Computed values

LAK ΔSCF on r²SCAN geometries gives an O atom (neighbours Zn at 1.91 Å (which has 4 O), Zn at 1.96 Å (4 O), Zn at 2.00 Å (4 O), In at 2.18 Å (5 O)) in amorphous In-Zn oxide (In:Zn = 1:2) (defect-free, quenched sample 1) (remark: not checked against measurements; a learned potential made the glass) a core-level O 1s binding-energy shift (relative to its element's mean in the defect-free film) of -0.14 eV. HSE06 ΔSCF on r²SCAN geometries gives a silicon atom occupying a lanthanum lattice site (SiLa) in A-type La$_{2}$O$_{3}$ (charge +1, atom: O with 1 Si at 1.68 Å and 3 La at 2.41 to 2.42 Å, 1.7 Å from the defect) (remark: such values missed their lab check) a core-level O 1s binding-energy shift (relative to the same site in the perfect crystal) of 1.50 eV and a core-level O 1s binding-energy shift (relative to the mean over O's sites in the perfect crystal) of 1.63 eV. r²SCAN ΔSCF gives a phosphorus atom occupying a germanium lattice site (PGe) in α-quartz GeO$_{2}$ (charge +1, atom: O with 1 P at 1.55 Å and 1 Ge at 1.80 Å, 1.5 Å from the defect) (remark: such values missed their lab check) a core-level O 1s binding-energy shift (relative to the perfect crystal) of 2.06 eV, an initial-state part of the O 1s shift (relative to the perfect crystal) of 1.58 eV and a final-state (screening) part of the O 1s shift (relative to the perfect crystal) of 0.48 eV. PBEsol ΔSCF on r²SCAN+rVV10 geometries predicts that an O atom (bonded to C, and to Si of the surface) of intact adsorbed tBuCOOH on surface of dried amorphous SiO$_{2}$, with exposed Si atoms under strain and 1.4 free OH per square nanometre (coverage 0.69 × 10¹⁴ cm⁻²) (remark: not checked against measurements; one small patch, and a learned potential made the glass; the surface is metastable, as it has a lower form; at best metastable, as a reacted form is lower) has a core-level O 1s binding-energy shift (relative to O bonded to C in gaseous tBuCOOH) of 1.81 eV. r²SCAN ΔSCF on r²SCAN+rVV10 geometries gives an O atom (in CHO2; bonded to C, and to Mo of the surface; accepting an H bond from O) of reacted HCOOH (split into CHO2 (on Mo) and H (on O)) on (110) surface of molybdenum with a 2×1 superstructure of oxygen in threefold hollows at half-monolayer coverage (coverage 0.89 × 10¹⁴ cm⁻²) (remark: not checked against measurements; other products may be lower) a core-level O 1s binding-energy shift (relative to O bonded to C in gaseous HCOOH, after adding the adsorbate-free surface's work function) of -1.63 eV, an initial-state part of the O 1s shift (relative to O bonded to C in gaseous HCOOH, after adding the adsorbate-free surface's work function) of 1.97 eV and a final-state (screening) part of the O 1s shift (relative to O bonded to C in gaseous HCOOH, after adding the adsorbate-free surface's work function) of -3.60 eV. HSE06 ΔSCF on r²SCAN geometries gives an O atom (neighbours Zn at 1.96 Å (which has 4 O), In at 2.10 Å (6 O), In at 2.12 Å (5 O), In at 2.30 Å (6 O)) in amorphous indium gallium zinc oxide with an atomic ratio of In:Ga:Zn = 2:1:1 (quenched, defect-free, sample ID 4) (remark: not checked against measurements; a learned potential made the glass) a core-level O 1s binding-energy shift (relative to its element's mean in the defect-free film) of -0.27 eV. PBEsol ΔSCF on r²SCAN+rVV10 geometries predicts that an O atom (bonded to C, and to 2 W of the surface; one of 2 alike) of intact adsorbed Mo(CO)6 on bare W(110) (coverage 0.88 per nm²) (remark: not checked against measurements; at best metastable, as a reacted form is lower) has a core-level O 1s binding-energy shift (relative to O bonded to C in gaseous hexacarbonylmolybdenum, after adding the adsorbate-free surface's work function) of -3.29 eV. r²SCAN ΔSCF predicts that an O atom (neighbours Ga at 1.84 Å (which has 4 O), Ga at 1.89 Å (4 O), In at 2.25 Å (4 O), Zn at 2.44 Å (4 O); 2.61 Å from the defect) at an O vacancy holding two H (charge 0; as two H on metals; the missing O was bonded to 2 In and 1 Zn; nearest metals In at 2.1 Å, In at 2.5 Å, Zn at 2.5 Å, Zn at 2.6 Å and Zn at 3.7 Å) in amorphous InGaZnO4 of low density (4.75 g/cm³) (remark: not checked against measurements; a learned potential made the glass) has a core-level O 1s binding-energy shift (relative to its element's mean in the defect-free film) of 0.03 eV. LAK ΔSCF on r²SCAN geometries predicts that an O atom (neighbours Zn at 2.02 Å (which has 4 O), In at 2.15 Å (5 O), In at 2.15 Å (6 O), In at 2.17 Å (5 O)) in amorphous indium gallium zinc oxide with an atomic ratio of In:Ga:Zn = 1:1:2 (quenched, defect-free, sample ID 2) (remark: not checked against measurements; a learned potential made the glass) has a core-level O 1s binding-energy shift (relative to its element's mean in the defect-free film) of 0.18 eV. PBEsol ΔSCF on r²SCAN geometries predicts that an O atom (bonded to 1 Nb at 1.80 Å and 1 Ti at 1.97 Å with an angle of 122°; bonded to the added Nb; 1.9 Å into the monoclinic HfO2(010) from the electrode's outer plane) at Nb on Hf's site (2.9 Å into the monoclinic HfO2(010) from the electrode's outer plane) in a stack of monoclinic HfO2(010) between TiN(001) electrodes with 3.7 more O per nm² (remark: atoms' shifts narrowly missed their lab check; one small model of the interface) has a core-level O 1s binding-energy shift (relative to the same atom without the defect) of 0.45 eV, an initial-state part of the O 1s shift (relative to the same atom without the defect) of 0.56 eV and a final-state (screening) part of the O 1s shift (relative to the same atom without the defect) of -0.11 eV. PBEsol ΔSCF on r²SCAN geometries gives interstitial hydrogen (H$_{\mathrm{i}}$) in tetragonal SrTiO$_{3}$ [I4/mcm] (charge +1, atom: O with 1 H at 0.97 Å, 2 Ti at 2.11 Å and 4 Sr at 2.65 to 3.03 Å, 1.0 Å from the defect) (remark: such values missed their lab check) a core-level O 1s binding-energy shift (relative to the same site in the perfect crystal) of 1.93 eV and a core-level O 1s binding-energy shift (relative to the mean over O's sites in the perfect crystal) of 1.93 eV. r²SCAN ΔSCF predicts that an O atom (of a hydroxyl; neighbours Zn at 2.02 Å (which has 3 O), Zn at 2.06 Å (5 O), In at 2.29 Å (5 O); H at 0.978 Å; 0.98 Å from the defect) at interstitial H (charge -1; as a hydroxyl; nearest metals Zn at 2.3 Å, Zn at 2.3 Å, Zn at 2.5 Å, In at 2.7 Å and In at 3.1 Å) in amorphous In-Ga-Zn oxide (In:Ga:Zn = 4:2:3) (remark: a learned potential made the glass; it may ionize in a larger cell; metals trap two of the electrons, and in HSE06 such forms are almost never as stable as charge +1; without the cell's charged background, about 0.2 eV higher per unit of positive charge) has a core-level O 1s binding-energy shift (relative to its element's mean in the defect-free film) of 1.38 eV.